First-principles data

crystal	system	theory	remark	(-1/-2) charge transition level above the VBM of Si₀.₇₅Ge₀.₂₅ [eV]
B on Si's site with added H near the interface of pseudomorphic Si0.75Ge0.25 on Si(001)	Si₀.₇₅Ge₀.₂₅ side of interface 1, d = 7.6 Å	HISS	one site in one model; a metastable level in HSE06; the passivant doesn't stay bonded at the defect; the same calculation in HSE06 missed its lab check	0.63